InGa2BSb4 (space group P3m1)
functional: PET-OMat-S (machine-learned potential)
formation enthalpy: 0.2 eV atom⁻¹

Nb5TaN6 (space group Cm)
functional: PBE
formation enthalpy: -1.1 eV atom⁻¹